With r²SCAN+rVV10, we obtain for trigonal Ge11MoTe8Se4 in P3m1, #156 a largest site-resolved magnetic moment of 2.34 μ_B, a magnetization of 0.08 T, an absolute spin polarisation at the Fermi level of 93 % and a ferromagnetic stabilization energy relative to the lowest competing magnetic order of 22 meV per magnetic atom. With r2SCAN, we obtain for monoclinic Ti9O17 in Cm, #8 a calculated E_gap of 0.00 eV. With r2SCAN, we obtain for 3R-CuAlO2 a calculated direct gap E_g^dir of 2.87 eV. With HSEsol, we obtain for rhombohedral Mg6Zn7InTe7Se7 in R3, #146 a calculated E_gap of 1.25 eV. With r2SCAN, we obtain for tetragonal ZnBeSi2N4 in I-4, #82 a calculated direct gap E_g^dir of 4.24 eV. Calculations on triclinic Zn3BeAlAsS4 in P1, #1 with r2SCAN yield a shear modulus of 41 GPa and an elastic modulus of 104 GPa. Calculations on La2NiHfO6 in P21/c with r²SCAN+U+rVV10, without spin-orbit coupling, averaged at 300 K, over all directions yield an average hole effective mass of 10.74 m0. With r²SCAN+rVV10, we obtain for Pt6Si in P4/mmm a V/N of 15.2 Å³ per atom. Calculations on NaAg2Te2 in P-3m1 with r2SCAN yield a shear modulus of 7 GPa and an elastic modulus of 18 GPa. Calculations on monoclinic Sc2SiO5 in P21/c, #14 with r2SCAN yield a bulk modulus K of 125 GPa. With r²SCAN+rVV10, we obtain for the orthorhombic Ga5As3S3(010) surface in Pna21, #33 an E_surf of 0.61 J m⁻². With r2SCAN, we obtain for the cubic Co3Ni2(110) surface in P4132, #213 (slab: large) a r2SCAN-calculated adsorption energy E_ads for H2O of -0.66 eV, a r2SCAN-calculated adsorption energy E_ads for NH3 of -0.99 eV and an E_ads(H2O) − E_ads(NH3) (r2SCAN) of 0.34 eV. With r2SCAN, we obtain for La4CuAl3O12 in P21/c a ρ of 6.69 g/cm³, an energy relative to the most stable decomposition products of 10 meV per atom and a cohesive energy of 6.49 eV per atom. Calculations on the monoclinic Li4Ca3Si2N6(001) surface in C2/m, #12 with r²SCAN+rVV10 yield an E_surf of 1.31 J m⁻². With r2SCAN, we obtain for tetragonal Sm3Ru4Ge13 in P-4m2, #115 a ρ of 7.22 g/cm³, an energy relative to the most stable decomposition products of 100 meV per atom and a DOS at the Fermi level of 0.30 per eV per atom. Calculations on orthorhombic RbNaAgSeCl in Cmc21, #36 with optB86b-vdW yield a ρ of 3.98 g/cm³ and an energy relative to the most stable decomposition products of 41 meV per atom. Calculations on monoclinic Co2GaSb in P21, #4 with r²SCAN+rVV10 yield a bulk modulus K of 134 GPa. Calculations on monoclinic Cs5BiO4 in C2/m, #12 with HSE06 yield a calculated E_gap of 2.14 eV. Calculations on orthorhombic Ti7In2Ga2B8 in Pmn21, #31 with r2SCAN yield a V/N of 12.2 Å³ per atom. With r²SCAN+U+rVV10, we obtain for rhombohedral MgVO2 in R-3m, #166 an E_form of -2.60 eV per atom. Calculations on the orthorhombic RbReO4(112) surface in Pnma, #62 with r²SCAN+rVV10 yield an E_surf of 0.26 J m⁻². With HSE06, we obtain for orthorhombic LaInN2 in Pnma, #62 a calculated direct gap E_g^dir of 1.72 eV, a calculated E_gap with SO coupling of 1.66 eV, a ρ of 7.63 g/cm³ and an energy relative to the most stable decomposition products of 55 meV per atom. Calculations on trigonal AgSbTeO6 in P-31c, #163 with r2SCAN yield an E_form of -1.08 eV per atom. Calculations on the cubic La6ZnSnN2(100) surface in Fm-3m, #225 with the study of adsorption in HSE06+D4 (starting from r²SCAN's structures) yield an adsorption energy of hydrogen from HSE06 with the D4 dispersion correction of -1.12 eV, an adsorption energy of nitrogen from HSE06 with the D4 dispersion correction of -2.62 eV and a HSE06-D4 adsorption energy of H relative to that of N of 1.50 eV. Calculations on KTi3Mo10S26 in P-6 (double counting: fixed, kelvin: 600) with r²SCAN+DMFT at 600 K with a fixed double counting yield a minimum of the magnetic-ion character at the VBM and at the CBM (DMFT, 0 if gapless or if the gap is set by a wide band) of 0.00 %. With PBEsol, we obtain for the (114) surface of Ta3Re4Al in I4/mmm a work function Φ of 4.87 eV. Calculations on monoclinic ordered Mg0.75Zn0.25O in Cm, #8 with r2SCAN yield a bulk modulus K of 130 GPa. With r2SCAN, we obtain for the tetragonal ScHf5Pd16Si7(112) surface in I4mm, #107 an E_surf of 1.71 J m⁻². Calculations on the tetragonal Hf3Sb2(001) surface in I4/mmm, #139 with r2SCAN yield an E_surf of 0.45 J m⁻². With r²SCAN+rVV10, we obtain for cubic Li2HgCl4 in Fd-3m, #227 an effective mass of electrons of 0.39 m0. Calculations on tetragonal PtGe2O6 in P42/mnm, #136 with evGW0 from r²SCAN yield a minimum direct band gap (evGW0) of 3.95 eV. Calculations on DyPaO4 in P4/mmm (ion: H, by: interstitial, directions: 3) with a search for hops corrected in HSE06 (with a learned potential, which alone relaxed some or all structures) yield a 3D migration barrier of interstitial H (HSE06) of 0.63 eV.